First-principles data

gaseous InCl2(hmds) (name: (bis(trimethylsilyl)amido)dichloroindium) was studied in G0W0@ωB97X-D3(BJ)//ωB97X-D3(BJ), where its binding energy of the occupied level numbered 1 from the HOMO, degenerate sets counted once equals 9.3 eV. gaseous NbO(OMe)3 (name: trimethoxooxoniobium) was studied in G0W0@ωB97X-D3(BJ)//ωB97X-D3(BJ) (remark: not checked against measurements), where its binding energy of the occupied level numbered 1 from the HOMO, degenerate sets counted once equals 10.6 eV, its binding energy of the occupied level numbered 2 from the HOMO, degenerate sets counted once equals 10.9 eV, its binding energy of the occupied level numbered 3 from the HOMO, degenerate sets counted once equals 11.5 eV, its binding energy of the occupied level numbered 4 from the HOMO, degenerate sets counted once equals 12.2 eV, its binding energy of the occupied level numbered 5 from the HOMO, degenerate sets counted once equals 12.6 eV and its binding energy of the occupied level numbered 6 from the HOMO, degenerate sets counted once equals 15.3 eV. gaseous Al(NMe3) (name: (trimethylamine)aluminium) was studied in G0W0@ωB97X-D3(BJ)//ωB97X-D3(BJ) (remark: not checked against measurements), where its binding energy of the occupied level numbered 1 from the HOMO, degenerate sets counted once equals 4.8 eV, its binding energy of the occupied level numbered 2 from the HOMO, degenerate sets counted once equals 7.8 eV, its binding energy of the occupied level numbered 3 from the HOMO, degenerate sets counted once equals 8.6 eV, its binding energy of the occupied level numbered 4 from the HOMO, degenerate sets counted once equals 11.4 eV, its binding energy of the occupied level numbered 5 from the HOMO, degenerate sets counted once equals 11.6 eV and its binding energy of the occupied level numbered 6 from the HOMO, degenerate sets counted once equals 13.8 eV. Within G0W0@ωB97X-D3(BJ)//ωB97X-D3(BJ), gaseous MoF(OH) (name: fluoro(hydroxo)molybdenum) (remark: not checked against measurements) is found to have a binding energy of the occupied level numbered 1 from the HOMO, degenerate sets counted once of 8.4 eV, a binding energy of the occupied level numbered 2 from the HOMO, degenerate sets counted once of 8.6 eV, a binding energy of the occupied level numbered 3 from the HOMO, degenerate sets counted once of 9.6 eV, a binding energy of the occupied level numbered 4 from the HOMO, degenerate sets counted once of 12.2 eV, a binding energy of the occupied level numbered 5 from the HOMO, degenerate sets counted once of 12.4 eV and a binding energy of the occupied level numbered 6 from the HOMO, degenerate sets counted once of 12.9 eV. gaseous InMe3(NCMe) (name: (acetonitrile)trimethylindium) was studied in G0W0@ωB97X-D3(BJ)//ωB97X-D3(BJ), where its binding energy of the occupied level numbered 1 from the HOMO, degenerate sets counted once equals 8.4 eV. gaseous Li(Me-amd) (name: (N,N'-dimethylacetamidinato)lithium) was studied in G0W0@ωB97X-D3(BJ)//ωB97X-D3(BJ), where its binding energy of the occupied level numbered 1 from the HOMO, degenerate sets counted once equals 7.0 eV. gaseous GeH2(tBu) (name: (tert-butyl)dihydridogermanium) was studied in G0W0@ωB97X-D3(BJ)//ωB97X-D3(BJ) (remark: not checked against measurements), where its binding energy of the occupied level numbered 1 from the HOMO, degenerate sets counted once equals 8.0 eV, its binding energy of the occupied level numbered 2 from the HOMO, degenerate sets counted once equals 10.0 eV, its binding energy of the occupied level numbered 3 from the HOMO, degenerate sets counted once equals 10.3 eV, its binding energy of the occupied level numbered 4 from the HOMO, degenerate sets counted once equals 11.6 eV, its binding energy of the occupied level numbered 5 from the HOMO, degenerate sets counted once equals 11.9 eV and its binding energy of the occupied level numbered 6 from the HOMO, degenerate sets counted once equals 12.1 eV. gaseous Ta(NMe2) (name: (dimethylamido)tantalum) was studied in G0W0@ωB97X-D3(BJ)//ωB97X-D3(BJ) (remark: not checked against measurements), where its binding energy of the occupied level numbered 1 from the HOMO, degenerate sets counted once equals 6.3 eV, its binding energy of the occupied level numbered 2 from the HOMO, degenerate sets counted once equals 6.5 eV, its binding energy of the occupied level numbered 3 from the HOMO, degenerate sets counted once equals 6.8 eV, its binding energy of the occupied level numbered 4 from the HOMO, degenerate sets counted once equals 7.3 eV, its binding energy of the occupied level numbered 5 from the HOMO, degenerate sets counted once equals 9.2 eV and its binding energy of the occupied level numbered 6 from the HOMO, degenerate sets counted once equals 12.0 eV. Within G0W0@ωB97X-D3(BJ)//ωB97X-D3(BJ), gaseous Mo(CO)3(NH3) (name: amminetricarbonylmolybdenum) (remark: not checked against measurements) is found to have a binding energy of the occupied level numbered 1 from the HOMO, degenerate sets counted once of 7.3 eV, a binding energy of the occupied level numbered 2 from the HOMO, degenerate sets counted once of 7.6 eV, a binding energy of the occupied level numbered 3 from the HOMO, degenerate sets counted once of 13.0 eV, a binding energy of the occupied level numbered 4 from the HOMO, degenerate sets counted once of 13.4 eV, a binding energy of the occupied level numbered 5 from the HOMO, degenerate sets counted once of 13.7 eV and a binding energy of the occupied level numbered 6 from the HOMO, degenerate sets counted once of 14.0 eV. Within G0W0@ωB97X-D3(BJ)//ωB97X-D3(BJ), gaseous WOI2 (name: diiodooxotungsten) (remark: not checked against measurements) is found to have a binding energy of the occupied level numbered 1 from the HOMO, degenerate sets counted once of 8.3 eV, a binding energy of the occupied level numbered 2 from the HOMO, degenerate sets counted once of 9.6 eV, a binding energy of the occupied level numbered 3 from the HOMO, degenerate sets counted once of 10.2 eV, a binding energy of the occupied level numbered 4 from the HOMO, degenerate sets counted once of 10.5 eV, a binding energy of the occupied level numbered 5 from the HOMO, degenerate sets counted once of 10.7 eV and a binding energy of the occupied level numbered 6 from the HOMO, degenerate sets counted once of 10.7 eV. gaseous Cr(CO)5(PH3) (name: pentacarbonyl(phosphine)chromium) was studied in G0W0@ωB97X-D3(BJ)//ωB97X-D3(BJ) (remark: not checked against measurements), where its binding energy of the occupied level numbered 1 from the HOMO, degenerate sets counted once equals 7.8 eV, its binding energy of the occupied level numbered 2 from the HOMO, degenerate sets counted once equals 7.9 eV, its binding energy of the occupied level numbered 3 from the HOMO, degenerate sets counted once equals 11.6 eV, its binding energy of the occupied level numbered 4 from the HOMO, degenerate sets counted once equals 13.7 eV, its binding energy of the occupied level numbered 5 from the HOMO, degenerate sets counted once equals 14.0 eV and its binding energy of the occupied level numbered 6 from the HOMO, degenerate sets counted once equals 14.4 eV. gaseous Ru(OMe)2 (name: dimethoxoruthenium) was studied in G0W0@ωB97X-D3(BJ)//ωB97X-D3(BJ) (remark: not checked against measurements), where its binding energy of the occupied level numbered 1 from the HOMO, degenerate sets counted once equals 8.4 eV, its binding energy of the occupied level numbered 2 from the HOMO, degenerate sets counted once equals 8.7 eV, its binding energy of the occupied level numbered 3 from the HOMO, degenerate sets counted once equals 8.8 eV, its binding energy of the occupied level numbered 4 from the HOMO, degenerate sets counted once equals 8.9 eV, its binding energy of the occupied level numbered 5 from the HOMO, degenerate sets counted once equals 9.6 eV and its binding energy of the occupied level numbered 6 from the HOMO, degenerate sets counted once equals 10.2 eV.